First-principles data

Within r2SCAN+D3(BJ), Ba4CaBi2O2 (P4/mmm) (remark: doubtful: it includes the strain energy of another functional's geometry) is found to have an energy of mixing ΔE_mix (reference states: Ba₅Bi₂O₂ and Ca₅Bi₂O₂, both in space group P4/mmm) of -13.33 meV per atom.